Al₁₀As₃P₅Sb₂ (space group Pm, monoclinic); DFT-r2SCAN (remark: doubtful: it includes the strain energy of another functional's geometry); formation energy referenced to the R3̄m phases of Al₅As₄Sb and Al₅P₄Sb: 7.793 meV per atom